DFT results

α-cristobalite SiO2(101) with 4.9 single silanols per nm², band of the C-C stretch of CH3 bonded to C (mixed with the rock of CH3 bonded to C; the higher in wavenumber of 2 such; 2 modes per cell) at the reacting site after the step O-SiMe3* + [AlMe2(OiPr)]2 → O-Al2Me3(OiPr)2* + SiMe4 (earlier: SiMe3(NMe2) binds at O-H and loses NMe2 as HNMe2), 1.6 nm² cell | DFT (PBEsol) (remark: the product may have lower forms) | mean length of the stretching bonds: 1.514 Å